Formula & Space group & Case & Functional & Remark & Result \\
\hline
Ge₂SiN₄ & R3m & biaxially strained by +4.5% in the (112̄0) plane & GLLB-SC & - & direction-averaged hole mass m_h (harmonic mean) 1.018 m_0 \\
Ca2ZnMoO6 & I4/m & - & PBEsol & doubtful & direction-averaged hole mass m_h (harmonic mean) 0.702 m_0 \\
SiH & P3̄m1 & biaxially strained by -3% in the (0001) plane & LDA & - & direction-averaged hole mass m_h (harmonic mean) 0.288 m_0; E_strained − E_unstrained 13.78 meV/atom; direction-averaged in-plane stress σ_ip (positive for tension) -4.791 GPa \\
Si₂GeO₆ & C222 & (001) plane strained biaxially by +2%, remaining dimensions unchanged & GLLB-SC & doubtful & direction-averaged hole mass m_h (harmonic mean) 3.691 m_0 \\
ScInGa₂O₆ & P3̄m1 & strained +3% in shear between [0001] and [11̄00] & PBE & - & direction-averaged hole mass m_h (harmonic mean) 2.005 m_0; E_strained − E_unstrained 3.096 meV/atom; shear stress 2.818 GPa \\
LiLaMo2O8 & I-4 & at 8 GPa & LAK & doubtful & direction-averaged hole mass m_h (harmonic mean) 1.992 m_0 \\
SnSiO4 & C2221 & - & PBE & - & direction-averaged hole mass m_h (harmonic mean) 4.204 m_0; polycrystalline shear modulus in the Voigt-Reuss-Hill approximation 17.37 GPa; Hill Young's modulus E_H 36.13 GPa; Γ-point frequency of the computational cell's topmost phonon branch 1022 cm-1 \\
Li2TaNbO6 & R-3 & - & TPSS & - & direction-averaged hole mass m_h (harmonic mean) 1.686 m_0 \\
thortveitite-type In₂Ge₂O₇ & C2/m & ε_[001] = +1.2%, uniaxial & PBE+D3 & - & direction-averaged hole mass m_h (harmonic mean) 1.368 m_0 \\
Al₄TeSe₂S & P3m1 & - & PBE+D3(BJ) & - & direction-averaged hole mass m_h (harmonic mean) 0.314 m_0; polycrystalline shear modulus in the Voigt-Reuss-Hill approximation 18.44 GPa; Hill Young's modulus E_H 46.01 GPa; c11 90.30 GPa; c12 23.58 GPa \\
CuCoTiO₄ & Imma & - & PBEsol & doubtful & direction-averaged hole mass m_h (harmonic mean) 3.670 m_0 \\
HfZrTi2O8 & Amm2 & - & r²SCAN & doubtful & direction-averaged hole mass m_h (harmonic mean) 1.241 m_0 \\